First-principles data

formula; space group; theory; result
ordered Ba0.5Sr0.5Pd2Ge; P-6m2; r2SCAN meta-GGA; "Pd–Ge nearest-neighbor distance 2.58 Å; Sr–Pd nearest-neighbor distance 3.12 Å; Ba–Pd nearest-neighbor distance 3.30 Å"
InPt4Ni3; Pmma; r2SCAN meta-GGA; "Ni–Pt nearest-neighbor distance 2.64 Å; Pt–In nearest-neighbor distance 2.72 Å"
MnTa; Pm-3m; r2SCAN meta-GGA; Ta–Mn nearest-neighbor distance 2.64 Å
Ti4GdCa3O12; Pm; r²SCAN+U; "Ti–O nearest-neighbor distance 1.95 Å; Gd–O nearest-neighbor distance 2.31 Å; Ca–O nearest-neighbor distance 2.33 Å"
Mo2Ni3P; P63/mmc; r2SCAN meta-GGA; "Ni–P nearest-neighbor distance 2.29 Å; Mo–Ni nearest-neighbor distance 2.67 Å"
PuCuAgO5; C2/c; r²SCAN+U; "Pu–O nearest-neighbor distance 1.87 Å; Cu–O nearest-neighbor distance 1.91 Å; Ag–O nearest-neighbor distance 2.19 Å"
GaHg2LiS4; I-42m; r2SCAN meta-GGA; "Ga–S nearest-neighbor distance 2.29 Å; Li–S nearest-neighbor distance 2.47 Å; Hg–S nearest-neighbor distance 2.56 Å"
ZnNa4O3; Cc; r2SCAN meta-GGA; "Zn–O nearest-neighbor distance 1.87 Å; Na–O nearest-neighbor distance 2.20 Å"
PaK3Ge2Se6; C2/m; r²SCAN+rVV10; "Pa–Se nearest-neighbor distance 2.78 Å; Ge–Se nearest-neighbor distance 2.85 Å; K–Se nearest-neighbor distance 3.26 Å"
GdK3P2S8; P21; r²SCAN+rVV10; "P–S nearest-neighbor distance 2.01 Å; Gd–S nearest-neighbor distance 2.80 Å; K–S nearest-neighbor distance 3.17 Å"
RuTl2OF5; I4mm; r2SCAN meta-GGA; "Ru–O nearest-neighbor distance 1.77 Å; Ru–F nearest-neighbor distance 1.91 Å; Tl–F nearest-neighbor distance 2.95 Å"
Au2RuZr; P4/mmm; r2SCAN meta-GGA; "Au–Au nearest-neighbor distance 2.77 Å; Zr–Ru nearest-neighbor distance 2.77 Å"